Calculated properties

Task: estimate the HSE06 result for monoclinic CeB4O6(OH)2Cl [Cc].
Answer: magnitude of the largest Ce magnetic moment within atomic spheres 0.95 μB

Task: estimate the GW (G0W0@r²SCAN) result for orthorhombic ZnSnAsP [I212121].
Answer: calculated band gap 1.14 eV

Q: What does r2SCAN give for monoclinic Ca2Zn2Ge [C2/m]?
A: The E_f is -0.46 eV per atom.

Task: estimate the r2SCAN result for Ca4Ag2Au5 [P2/m].
Answer: Re(ε) at 633 nm -8.0 and imaginary dielectric function ε_2(633 nm) 12

Q: What does r2SCAN give for tetragonal V2CuGa [P4/mmm]?
A: The absolute value of the nuclear quadrupole coupling constant of copper is 28.8 MHz, the highest ν_NQR(Cu) is 14.4 MHz, the main component V_zz of the EFG tensor at Ga is -6.83 ×10²¹ V/m², the EFG asymmetry parameter η at the Ga site is 0.00, the absolute value of the nuclear quadrupole coupling constant of gallium is 28.3 MHz and the highest ν_NQR(Ga) is 14.1 MHz.

Q: What does r²SCAN+rVV10 shifted to the HSE06 gap give for triclinic C13H11Br2NO [P-1]?
A: The calculated optical absorption onset relative to E_g is 0.13 eV, the E_onset (direct absorption, α = 10/μm) is 2.79 eV, the absorption coefficient at 589 nm from direct transitions is 0.00 per μm and the ideal solar cell efficiency for a 0.5 μm thick absorber with direct absorption only is 9.4 %.

Q: What does r2SCAN give for HfZrPt4Al2 [P-6m2]?
A: The stiffness matrix element C11 is 307 GPa, the stiffness matrix element C12 is 158 GPa, the stiffness matrix element C13 is 126 GPa, the stiffness matrix element C33 is 329 GPa and the stiffness matrix element C44 is 66.4 GPa.

Q: What does r2SCAN give for tetragonal Pd15InBi4 [P4/mmm]?
A: The resistivity × MFP, worst axis is 34.6 ×10⁻¹⁶ Ω m².